{"formula": "rhombohedral Mo2O3", "sg": "R-3c", "xc": "r²SCAN+U", "E_f [eV per atom]": -1.84}
{"formula": "monoclinic Co2Mn2VO10P", "sg": "C2", "xc": "r²SCAN+U", "E_f [eV per atom]": -2.05}
{"formula": "YScZrO5", "sg": "P-1", "xc": "DFT-r2SCAN", "E_f [eV per atom]": -3.82}
{"formula": "triclinic Sn2VO6B", "sg": "P-1", "xc": "r²SCAN+rVV10", "E_f [eV per atom]": -2.20}
{"formula": "orthorhombic PtHf4Si5", "sg": "Pmmn", "xc": "DFT-r2SCAN", "E_f [eV per atom]": -0.82}
{"formula": "orthorhombic CrPa2Si2", "sg": "Cmcm", "xc": "DFT-r2SCAN", "E_f [eV per atom]": -0.38}
{"formula": "tetragonal MnSr3O5", "sg": "P4/nmm", "xc": "r²SCAN+U", "E_f [eV per atom]": -2.80}
{"formula": "monoclinic In3YO3", "sg": "P21/m", "xc": "DFT-r2SCAN", "E_f [eV per atom]": -1.84}
{"formula": "GeTeSe", "sg": "P-1", "xc": "r²SCAN+rVV10", "E_f [eV per atom]": -0.17}
{"formula": "Ca2CoO4", "sg": "P21/c", "xc": "DFT-HSE06", "E_f [eV per atom]": -2.15}
{"formula": "cubic WMn3O6", "sg": "Ia-3", "xc": "r²SCAN+U", "E_f [eV per atom]": -2.11}
{"formula": "monoclinic TiFe2BaO6", "sg": "Cm", "xc": "r²SCAN+U", "E_f [eV per atom]": -2.53}
{"formula": "trigonal LaF", "sg": "P-3", "xc": "DFT-r2SCAN", "E_f [eV per atom]": -2.95}
{"formula": "orthorhombic Ta5LaN4", "sg": "Pca21", "xc": "DFT-r2SCAN", "E_f [eV per atom]": -1.12}
{"formula": "MgSe", "sg": "P-43m", "experiment": "MgSe (rocksalt, Fm-3m): formation enthalpy = -272.3 kJ/mol (298 K)", "xc": "DFT-r2SCAN", "E_f [eV per atom]": -1.32}
{"formula": "orthorhombic MnSr2O3", "sg": "Pca21", "xc": "r²SCANh", "E_f [eV per atom]": -2.62}